Calculated properties

When MoVTi2N2 (Imm2) is calculated with r2SCAN, the electronic DOS in a window of about ±0.2 eV centered on the Fermi energy is 0.655 states/eV per atom.